DFT results

crystal, symmetry, system, method, work function [eV]
TiIn, -, "(001) slab, thickness ≈ 10 Å, indexed as {10-10} in the underlying hexagonal cell, Cd substituted for the outermost In", GGA-PBEsol, 4.30
V4MnAl(110), "P4/mmm, No. 123", 4.2 Å thick, GGA-PBEsol, 4.59
Na6CdGe2, C2/m, "(010) surface, 7.8 Å film", HSE, 3.08
LaC8(10-11), "P6/mmm, No. 191", 9.5 Å thick, HSE, 1.74
IrRh2Ni2Al5, R3m, "(11-20) surface, 4.2 Å film", r²SCAN, 4.89
CoPd2, I4/mmm, "(001) surface, 5.5 Å film", r²SCAN+rVV10, 4.73
TaPd(110), "P4/nmm, No. 129", 4.6 Å thick, r²SCAN+SOC, 4.31
SrMg2Ir2, -, "(100) slab, slab thickness of about 11 Å, surface indexed in the ordered cell", GGA-PBEsol, 3.83
TiNiCu2, -, "(001) slab, film thickness ca. 10 Å, Miller indices {001} in the underlying tetragonal lattice, Ag substitution at the outermost Cu positions", optB86b-vdW, 4.43
La4GeSb, -, "(001) film, about 9 Å thick (on the ordered crystal's own axes), with P for the outermost Sb", DFT-LDA, 3.41
La3RhSe2, -, "(001) film, about 9 Å thick (on the ordered crystal's own axes)", r²SCAN, 2.70
MoAl(100), "P4/nmm, No. 129", 8.0 Å thick, vdW-DF-cx, 4.24
Ta4Nb4Mo(110), "I4/mmm, No. 139", 13.8 Å thick, HSE12, 4.88
MgRh3In2(10-10), "P-3m1, No. 164", 11.6 Å thick, HSE, 4.21
Y2Pt6Si(0001), "R-3m, No. 166", 5.8 Å thick, GGA-PBEsol, 4.89
Ti4InSnC2(11-20), "P-6m2, No. 187", 6.2 Å thick, r²SCAN, 3.63